Q: What does transition-state theory on optB88-vdW//r2SCAN+rVV10 give for H2 adsorbed on a full inhibitor layer of HCOOH (bound by HCOOH + OH* → CHO2* + H2O; 1.4 per nm²) on methylated a-SiO2 representing SiOCH, with surface densities of 2.8 nm⁻² for Si-CH3 and 1.4 nm⁻² for OH (lateral cell area: 1.45 nm²) (remark: r2SCAN+rVV10 missed its lab check on layers' densities and losses; one patch of a glass that a learned potential made; the slab may have a lower form)?
A: The Arrhenius activation energy of molecular desorption (250 °C) is 0.04 eV, the log10 of the rate constant of molecular desorption in s⁻¹ (150 °C) is 11.6, the log10 of the rate constant of molecular desorption in s⁻¹ (250 °C) is 11.7, the log10 of the rate constant of molecular desorption in s⁻¹ (350 °C) is 11.8 and the log10 of the rate constant of molecular desorption in s⁻¹ (450 °C) is 11.8.